First-principles data

[HSE06] MnGeTe3 (R-3, #148): density of states N(E) averaged over approximately EF ± 0.2 eV = 0.312 states/eV per atom, spin polarization near the Fermi level = 99.99 %, highest spin magnetic moment among all atomic sites = 4.436 μ_B
[N12] HfPd2Ag (P4/mmm, #123): density of states N(E) averaged over approximately EF ± 0.2 eV = 0.337 states/eV per atom, mean magnitude of the group velocity on the Fermi surface = 6.433 10⁵ m/s
[PBEsol] TiPd2Au4 (C2/m, #12): density of states N(E) averaged over approximately EF ± 0.2 eV = 0.510 states/eV per atom, polycrystalline shear modulus in the Voigt-Reuss-Hill approximation = 57.40 GPa, Young's modulus E in the Hill approximation = 156.2 GPa, VRH Poisson's ratio = 0.360, polycrystalline longitudinal sound velocity = 4.100 km/s, speed of sound (shear waves, polycrystal) = 1.917 km/s
[HSE06] CaPdNiAl5 (Imm2): density of states N(E) averaged over approximately EF ± 0.2 eV = 0.268 states/eV per atom
[LDA] Sr2TcO4 (I4/mmm), (001) surface, 6.4 Å film: density of states N(E) averaged over approximately EF ± 0.2 eV = 0.363 states/eV per atom
[HSE06] YNiIn (10-10) (P-62m, #189), t_film = 12.7 Å: density of states N(E) averaged over approximately EF ± 0.2 eV = 0.573 states/eV per atom
[r²SCAN] Np (100) (P4/nmm, #129), t_film = 9.1 Å: density of states N(E) averaged over approximately EF ± 0.2 eV = 2.435 states/eV per atom
[vdW-DF2] NiCu2Sn4 (010) (C2/m, #12), t_film = 8.2 Å (remark: doubtful): density of states N(E) averaged over approximately EF ± 0.2 eV = 0.499 states/eV per atom
[r²SCAN+rVV10] SrNiIn4 (Cmcm), (110) surface, 12.9 Å film: density of states N(E) averaged over approximately EF ± 0.2 eV = 0.420 states/eV per atom
[r²SCAN] SrIrCuZn (11-20) (R3m, #160), t_film = 4.3 Å: density of states N(E) averaged over approximately EF ± 0.2 eV = 0.505 states/eV per atom
[rev-vdW-DF2] LaIrIn2 (001) (Cmcm, #63), t_film = 4.1 Å: density of states N(E) averaged over approximately EF ± 0.2 eV = 1.278 states/eV per atom
[r²SCAN] La2RhPtP2 (P-6m2, #187): density of states N(E) averaged over approximately EF ± 0.2 eV = 0.298 states/eV per atom
[MS0] Nb2Se (100) (C2/m, #12), t_film = 20.8 Å: density of states N(E) averaged over approximately EF ± 0.2 eV = 0.534 states/eV per atom
[HSE06] CaRhNiSi2 (I-4m2), (100) surface, 5.9 Å film: density of states N(E) averaged over approximately EF ± 0.2 eV = 0.405 states/eV per atom
[PBEsol] Pd4Ni5 (110) (I4/mmm, #139), t_film = 11.0 Å: density of states N(E) averaged over approximately EF ± 0.2 eV = 1.540 states/eV per atom, spin polarization near the Fermi level = -76.83 %, highest spin magnetic moment among all atomic sites = 0.861 μ_B
[PBEsol] Y2SiSe (110) (I41/amd, #141), t_film = 8.1 Å (remark: doubtful): density of states N(E) averaged over approximately EF ± 0.2 eV = 0.412 states/eV per atom
[HISS] TiTa6W5 (001) (Immm, #71), t_film = 13.6 Å: density of states N(E) averaged over approximately EF ± 0.2 eV = 0.674 states/eV per atom
[HSE06] Sc5Co2 (110) (C2/c, #15), t_film = 10.8 Å: density of states N(E) averaged over approximately EF ± 0.2 eV = 0.632 states/eV per atom
[r²SCAN+D3(BJ)-ATM] RhPt2Bi4 (001) (C2/m, #12), t_film = 12.1 Å: density of states N(E) averaged over approximately EF ± 0.2 eV = 0.547 states/eV per atom
[BEEF-vdW] Zr2TiNbN4 (P-6m2), (11-20) surface, 4.6 Å film: density of states N(E) averaged over approximately EF ± 0.2 eV = 0.776 states/eV per atom
[HISS] HfMnIrRh (F-43m, #216): density of states N(E) averaged over approximately EF ± 0.2 eV = 0.164 states/eV per atom, spin polarization near the Fermi level = 91.38 %, highest spin magnetic moment among all atomic sites = 4.354 μ_B
[mBEEF] Y3Rh2Sn, film, in (101) orientation,, ca. 10 Å thick, in the ordered crystal's own setting: density of states N(E) averaged over approximately EF ± 0.2 eV = 0.584 states/eV per atom
[vdW-DF3-opt2] MgTaGe (P4/nmm, #129): density of states N(E) averaged over approximately EF ± 0.2 eV = 0.397 states/eV per atom
[vdW-DF2] TaIrRh (10-10) (P63/mmc, #194), t_film = 15.2 Å: density of states N(E) averaged over approximately EF ± 0.2 eV = 0.730 states/eV per atom
[r²SCAN+SOC] BaAg2Zn2 (100) (I4/mmm, #139), t_film = 9.4 Å: density of states N(E) averaged over approximately EF ± 0.2 eV = 0.434 states/eV per atom
[r²SCAN] Fe2PtPdNi2 (101) (P4/mmm, #123), t_film = 5.1 Å: density of states N(E) averaged over approximately EF ± 0.2 eV = 0.703 states/eV per atom, spin polarization near the Fermi level = -50.23 %, highest spin magnetic moment among all atomic sites = 3.222 μ_B
[LDA] Ti2TaW2Mo4 (100) (C2/m, #12), t_film = 12.7 Å: density of states N(E) averaged over approximately EF ± 0.2 eV = 0.898 states/eV per atom
[r²SCAN+rVV10] Zr2NiAsP (11-20) (P63/mmc, #194), t_film = 3.8 Å: density of states N(E) averaged over approximately EF ± 0.2 eV = 0.874 states/eV per atom
[LDA] Pt2Cu, film, in (0001) orientation,, film thickness ~13 Å: density of states N(E) averaged over approximately EF ± 0.2 eV = 1.036 states/eV per atom
[optPBE-vdW] Zr4Zn3Al (110) (P4/mmm, #123), t_film = 8.6 Å: density of states N(E) averaged over approximately EF ± 0.2 eV = 0.971 states/eV per atom
[HSE06] Ni5Sn (100) (Cmmm, #65), t_film = 7.3 Å (remark: doubtful: the run may have ended in a false, metastable or unconverged electronic or spin state): density of states N(E) averaged over approximately EF ± 0.2 eV = 0.252 states/eV per atom, spin polarization near the Fermi level = -10.81 %, highest spin magnetic moment among all atomic sites = 0.932 μ_B
[HSE12] Ti5CrRh4 (P4/mmm): density of states N(E) averaged over approximately EF ± 0.2 eV = 0.264 states/eV per atom